1. bare W(110), reaction Al(iBu)3 → Al(iBu)2* + iBu* (Al(iBu)3 = triisobutylaluminium) at a full inhibitor layer of aniline (bound by aniline → C6H6N* + ½ H2; 2.7 per nm²), less one molecule per cell,, 1.48 nm² cell: r2SCAN+rVV10 (remark: not checked against measurements; from a constrained structure, not a true saddle) transition-state energy (relative to the separated reactants) -1.29 eV, activation barrier (from the adsorbed state) 0.59 eV, shift of the transition-state energy by the inhibitor (inhibited less uninhibited surface, each at its best site) 1.74 eV
2. bare Cu(110), reaction HfCl4 → HfCl3* + Cl* at a full inhibitor layer of (dimethylamino)trimethylsilane (bound by SiMe3(NMe2) → SiC5H14N* + ½ H2; 1.9 per nm²), 1.08 nm² cell: rev-vdW-DF2//r2SCAN+rVV10 (remark: not checked against measurements; from a constrained structure, not a true saddle; the inhibitors move aside, over an unknown barrier) transition-state energy (relative to the separated reactants) -0.24 eV, activation barrier (from the adsorbed state) 0.53 eV, shift of the transition-state energy by the inhibitor (inhibited less uninhibited surface, each at its best site) 0.98 eV
3. bare Ru(0001), reaction Hf(NMe2)4 → Hf(NMe2)3* + NMe2* (Hf(NMe2)4 = tetrakis(dimethylamido)hafnium) at a full inhibitor layer of octylphosphonic acid (bound by OctPO3H2 → PC8H18O3* + ½ H2; 5.7 per nm²), 1.57 nm² cell: optB88-vdW//r2SCAN+rVV10 (remark: not checked against measurements; a structure isn't fully relaxed; a surface atom is drawn up, over an unknown barrier; from a constrained structure, not a true saddle) transition-state energy (relative to the separated reactants) 6.22 eV, activation barrier (from the adsorbed state) 7.02 eV, shift of the transition-state energy by the inhibitor (inhibited less uninhibited surface, each at its best site) 8.78 eV
4. amorphous HfO2 with 6.7 OH per nm², reaction Hf(NMe2)4 → HfC8H24N4(H)* (in which the surface's O-H bond parts, with what it took from the surface in brackets; Hf(NMe2)4 = tetrakis(dimethylamido)hafnium) at a full inhibitor layer of isopropanol (bound by iPrOH + OH* → C3H7O* + H2O; 5.0 per nm²), less one molecule per cell,, 1.19 nm² cell: ωB97M-V//r2SCAN+rVV10 (remark: not checked against measurements; one patch of a glass that a learned potential made) transition-state energy (relative to the separated reactants) 0.23 eV, activation barrier (from the adsorbed state) 1.04 eV, reaction energy (from the separated reactants to the adsorbed products) 0.06 eV
5. TiN (100), bare, reaction [C6H6N]* + InCp → C5H5* + [C6H6N]In (InCp = (cyclopentadienyl)indium) at a full inhibitor layer of aniline (bound by aniline → C6H6N* + ½ H2; 4.5 per nm²), 1.78 nm² cell: rev-vdW-DF2//r2SCAN+rVV10 (remark: not checked against measurements; from a constrained structure, not a true saddle) transition-state energy (relative to the separated reactants) 3.96 eV
6. dried non-crystalline SiO2 featuring exposed, strained Si sites and free OH groups at an areal density of 1.4 nm⁻², reaction Ru(EtCp)2 → RuC14H17* + H* (Ru(EtCp)2 = bis(ethylcyclopentadienyl)ruthenium) at a full inhibitor layer of (dimethylamino)trimethylsilane (bound by SiMe3(NMe2) → SiC3H9* + C2H6N*; 0.7 per nm²), 1.45 nm² cell: r2SCAN+rVV10 (remark: not checked against measurements; an unconfirmed saddle; one patch of a glass that a learned potential made; the slab has a lower form) transition-state energy (relative to the separated reactants) 0.92 eV, activation barrier (from the adsorbed state) 1.97 eV
7. hexagonal La2O3(0001) surface with a hydroxyl density of 10.0 OH/nm², reaction Ru(tmm)(CO)3 → Ru(tmm)(CO)2* + CO (Ru(tmm)(CO)3 = tricarbonyl(trimethylenemethane)ruthenium) at a full inhibitor layer of butanethiol (bound by BuSH + OH* → C4H9S* + H2O; 5.8 per nm²), less one molecule per cell,, 1.20 nm² cell: r2SCAN+rVV10 (remark: not checked against measurements; from a constrained structure, not a true saddle; the slab has a lower form; the surface has many forms, and lower ones may exist) transition-state energy (relative to the separated reactants) 3.24 eV, activation barrier (from the adsorbed state) 3.87 eV, shift of the transition-state energy by the inhibitor (inhibited less uninhibited surface, each at its best site) 2.43 eV
8. pristine Mo(110), reaction Si(NCO)4 → Si(NCO)3* + NCO* at a full inhibitor layer of butanethiol (bound by BuSH → C4H9S* + ½ H2; 5.9 per nm²), 1.54 nm² cell: r2SCAN+rVV10 (remark: not checked against measurements; the inhibitors move aside, over an unknown barrier; the top may be a constrained point on the way into the layer) transition-state energy (relative to the separated reactants) 2.65 eV, shift of the transition-state energy by the inhibitor (inhibited less uninhibited surface, each at its best site) 6.84 eV
9. hydroxylated rutile SnO2(110), with 4.7 terminal OH and 4.7 bridging OH per nm², reaction O-H* + HfCl4 → O-HfCl3* + HCl at a full inhibitor layer of (dimethylamino)trimethylsilane (bound by SiMe3(NMe2) + H* → SiC3H9* + C2H7N; 2.3 per nm²), less one molecule per cell,, 1.29 nm² cell: HSE06-D3(BJ)//r2SCAN+rVV10 (remark: not checked against measurements; an unconfirmed saddle; sensitive to the slab's thickness) transition-state energy (relative to the separated reactants) -1.30 eV, activation barrier (from the adsorbed state) 0.77 eV, shift of the transition-state energy by the inhibitor (inhibited less uninhibited surface, each at its best site) -0.03 eV